When Mg2Ti2Cu2O (I4/mmm) is calculated with r2SCAN, the formation energy is -0.68 eV per atom. When Zr4W2GaB10 (No. 187) is calculated with r2SCAN, the formation energy is -0.78 eV per atom. When the F-43m CuCl(110)/Pnma LaCrO3(001) heterojunction is calculated with r²SCAN+rVV10 with HSE06 band edges, the valence offset (film less substrate) is 0.840 eV and the conduction offset (film less substrate) is -1.20 eV. We ran r²SCAN+rVV10 with HSE06 band edges on ML GeSe contacted by TiSe2 (remark: this method failed a lab check: a barrier's change between two contacts, against spectra) and found that its electron barrier is 1.76 eV and its hole barrier is 0.112 eV. We ran r²SCAN+rVV10 with HSE06 band edges on the Fddd InOF(100)/F-43m SiGe(110) heterojunction and found that its valence offset (film less substrate) is -3.51 eV and its conduction offset (film less substrate) is -1.37 eV. We ran r2SCAN on HfZr2O3 (P-62m) and found that its density is 8.91 g/cm³, its cohesive energy is 7.24 eV/atom and its states at Fermi level is 0.009 per eV per atom. When Ba7SrPb4Ti4O24 (Pmm2) is calculated with r2SCAN, the formation energy is -2.64 eV per atom. We ran r²SCAN+rVV10 with HSE06 band edges on Fm-3m Al(111) on P-3m1 Sm2O2S(0001), fit 2 (remark: this method failed a lab check: a barrier's change between two metals on one substrate; 4f levels left out) and found that its electron barrier is 0.485 eV and its hole barrier is 3.45 eV.